{"compound": "C₄H₆Mn₂O₆", "space_group": "P2₁/c, monoclinic", "method": "r2SCAN+U+rVV10", "effective mass of holes in the b direction [m_e]": 3.2, "hole effective mass along the c axis [m_e]": 12, "hole effective mass perpendicular to the bc plane [m_e]": 43}
{"compound": "Rb₂NaBAs₂", "space_group": "C2/m, monoclinic", "method": "r2SCAN+rVV10", "effective mass of holes in the b direction [m_e]": 0.86, "effective mass of holes in a direction inclined at 6° to [101] [m_e]": 2.9, "effective mass of holes in a direction inclined at 6° to [101̄] [m_e]": 11}
{"compound": "LiZnCl₃", "space_group": "Cmc2₁, orthorhombic", "method": "r2SCAN+rVV10", "effective mass of holes in the b direction [m_e]": 0.97, "hole effective mass along the c axis [m_e]": 3.9, "hole eff. mass (a direction) [m_e]": 3.9}
{"compound": "LaCr₂AmO₆", "space_group": "Pmc2₁, orthorhombic", "method": "r2SCAN+U", "hole effective mass along the c axis [m_e]": 7.3, "effective mass of holes in the b direction [m_e]": 15, "hole eff. mass (a direction) [m_e]": 19}
{"compound": "KSeO3F", "space_group": "P-3m1", "method": "r²SCAN", "mh (∥ ab) [m_e]": 3.4}
{"compound": "SrTi(AsO₄)₂", "space_group": "P3̄, trigonal", "method": "r²SCAN", "mh (∥ ab) [m_e]": 2.3, "hole effective mass along the c axis [m_e]": 5.3}
{"compound": "dipotassium ditungstate (K₂W₂O₇)", "space_group": "P2₁/c, monoclinic", "method": "r²SCAN", "hole eff. mass (a direction) [m_e]": 0.96}
{"compound": "ordered Ba₀.₅Ca₀.₅SeO₄", "space_group": "R3̄, rhombohedral", "method": "r²SCAN", "mh (∥ ab) [m_e]": 4.6, "hole effective mass along the c axis [m_e]": 5.7}
{"compound": "K2BaUSe4", "space_group": "P2/m", "method": "r2SCAN+rVV10", "effective mass of holes in the b direction [m_e]": 0.76, "m* of holes at 6° from the a-axis [m_e]": 15}
{"compound": "Ac₂NiNpO₈", "space_group": "P1̄, triclinic", "method": "r2SCAN+U", "effective mass of holes in a direction inclined at 18° to [11̄0] [m_e]": 2.2, "hole band mass in a direction inclined at 12° to [001] [m_e]": 6.3, "m* of holes at 27° from the a-axis [m_e]": 14}
{"compound": "VCrAl", "space_group": "I4mm, tetragonal", "method": "r²SCAN", "mh (∥ ab) [m_e]": 1.7, "hole effective mass along the c axis [m_e]": 3.3}
{"compound": "Mn₂PdO₆", "space_group": "C2/m, monoclinic", "method": "r2SCAN+U+rVV10", "effective mass of holes in the b direction [m_e]": 2.9, "hole band mass in a direction inclined at 2° to [001] [m_e]": 5.3, "hole effective mass at 2° from the a* axis [m_e]": 7.2}
{"compound": "alpha-As2Te3", "space_group": "C2/m", "method": "r2SCAN+rVV10", "effective mass of holes in the b direction [m_e]": 0.17, "mh* (8° from c*) [m_e]": 0.32, "m* of holes at 8° from the a-axis [m_e]": 2.1, "experimental value": "hole mass = 0.5 m_e"}
{"compound": "ordered Mg₂Sn₀.₅Si₀.₅", "space_group": "P4/mmm, tetragonal", "method": "r²SCAN", "mh (∥ ab) [m_e]": 0.29, "hole effective mass along the c axis [m_e]": 0.36}
{"compound": "Li₂NpCl₆", "space_group": "P4₂/mnm, tetragonal", "method": "r²SCAN", "mh (∥ ab) [m_e]": 23, "hole effective mass along the c axis [m_e]": 7.0}
{"compound": "Ag₃VCl₇", "space_group": "Cm, monoclinic", "method": "r2SCAN+U+rVV10", "hole band mass in a direction inclined at 6° to [001] [m_e]": 2.1, "hole effective mass at 6° from the a* axis [m_e]": 3.5, "effective mass of holes in the b direction [m_e]": 6.9}